Calculated properties

crystal & space group & case & functional & remark & isotropic part of the ¹³⁹La hyperfine tensor [MHz] & anisotropic ¹³⁹La hyperfine coupling constant b (A∥ = a + 2b) [MHz] \\
\hline
hexagonal La2O3 & P-3m1, #164 & N–H defect pair (N_O–H_i), charge +1, spin 1/2, on the O site with 6 La at a mean 2.73 Å, about C1 symmetry, nucleus: La with 6 O at 2.28 to 2.69 Å, 1 H at 2.52 Å and 1 N at 2.91 Å, 2.91 Å from the atom with the most spin & PBEsol on HSE06 geometries & this charge is never the stable one; another electronic state than HSE06's; the isotropic part lacks core polarization & -5.81 & 9.90 \\
monoclinic ZrO2 & - & La–H defect pair (La_Zr–H_i), charge +1, spin 1/2, about C1 symmetry, nucleus: La with 7 O at 2.29 to 2.45 Å and 1 H at 2.86 Å, part of the defect, 2.35 Å from the atom with the most spin & HSE06 hybrid DFT & a lower, rearranged state exists; the isotropic part lacks core polarization & 122 & 39.9 \\
α-Al2O3 & R-3c, #167 & La–La defect pair (La_Al–La_Al), charge +1, spin 1/2, about C1 symmetry, nucleus: La with 10 O at 2.11 to 3.05 Å, part of the defect, 2.64 Å from the atom with the most spin & PBEsol on HSE06 geometries & the isotropic part lacks core polarization & -17.9 & 10.6 \\
HfO2 & Pca2_1, #29 & F–La defect pair (F_O–La_Hf), charge -1, spin 1/2, on the O site with 3 Hf at a mean 2.10 Å, about C1 symmetry, nucleus: La with 7 O at 2.20 to 2.77 Å and 1 F at 2.47 Å, part of the defect, 3.82 Å from the atom with the most spin & PBEsol on HSE06 geometries & hardly checked against measurements for such a metal; this charge is never the stable one; the electron may be partly the host's own; the isotropic part lacks core polarization & 3.33 & 0.92 \\